Calculated properties

| Crystal | Case | Theory | Remark | Lower bound on log10 of the W2N(001):SiO2 uptake-rate ratio at 150 °C | Lower bound on log10 of the W2N(001):SiO2 uptake-rate ratio at 250 °C | Lower bound on log10 of the W2N(001):SiO2 uptake-rate ratio at 350 °C | Upper limit of log10 of the uptake rate on W2N(001) over that on SiO2 at 150 °C | Upper limit of log10 of the uptake rate on W2N(001) over that on SiO2 at 250 °C | Upper limit of log10 of the uptake rate on W2N(001) over that on SiO2 at 350 °C |
|---|---|---|---|---|---|---|---|---|---|
| bare tetragonal W2N(001), of the β-Mo2N type versus amorphous SiO2 with 4.1 OH per nm² | initial uptake of RuO4 with no inhibitor, gas-phase precursor at a pressure of 10 Pa | transition-state theory on rev-vdW-DF2//r2SCAN+rVV10 (no better than guessing on published processes) | this method missed its lab check on sticking probabilities; first steps on ideal surfaces, not a film's selectivity; one patch of a glass that a learned potential made; the limits are for a further step that takes 1 s or no time; the slab has a lower form; this approach missed its lab check on selectivity; uptake on W2N(001) may be too high | 12.2 | 10.7 | 9.6 | 24.7 | 23.1 | 21.9 |